Calculated properties

r²SCAN+rVV10 gives ML ZrS3 in contact with Sn(101) an energy per unit area to separate the interface into unrelaxed slabs of 0.348 J/m2, an interfacial spacing of 3.15 Å, a WF of the contact of 4.33 eV and a vacuum level change (sheet-covered minus bare surface) of 0.434 eV.
r²SCAN+rVV10 predicts that Ag5SbS4(010) with a NiAl(110) overlayer (remark: this method failed a lab check: work of separation) has a separation work of 1.68 J/m2.
r²SCAN with hybrid band edges predicts that a-Ti0.9Hf0.1O2 in contact with 4H-SiC (remark: a learned potential made the glass; this method failed a lab check: barrier for electrons) has a conduction-band offset ΔEc (insulator relative to the semiconductor) of -0.399 eV.
r²SCAN+rVV10 with HSE06 band edges gives I41/amd WB(001) on Fdd2 TiP2S6(110) (remark: this method failed a lab check: a barrier's change between two metals on one substrate) an n-type barrier height of 0.678 eV and a p-type barrier height of 1.65 eV.
r²SCAN+rVV10 with HSE06 band edges predicts that a Cu2GeS3(010)/LiC(101) junction, fit 2 has a valence-band offset (film minus the substrate) of 1.98 eV and a conduction-band offset (film minus the substrate) of -1.44 eV.
r²SCAN+rVV10 gives InGaO3(11-20) with a TiN(100) overlayer (remark: this method failed a lab check: work of separation) a separation work of 1.89 J/m2.
r²SCAN+rVV10 with HSE06 band edges gives Fm-3m KF(100) on Pnma GeSe(001) a valence-band offset (film minus the substrate) of -3.52 eV and a conduction-band offset (film minus the substrate) of 3.55 eV.
r²SCAN+rVV10 gives Zn3P2(001) with an Ag(100) overlayer a shortest interatomic distance across the interface of 2.54 Å and a dipole potential step across the interface of 0.149 eV.